Simulation summary

Formula; Space group; Case; Functional; ²⁵Mg nuclear quadrupole coupling constant [MHz]; Nuclear quadrupole coupling asymmetry η; Spin density integrated over the atom's Voronoi cell [electrons]
MgO; Fm-3m; Au on Mg's site, charge 0, spin 1/2, about D4h symmetry, nucleus: Mg with 6 O at 2.09 to 2.12 Å, 2.99 Å from the atom with the most spin, mean of 4 alike; HSE06 hybrid DFT; 1.37; 0.03; -0.003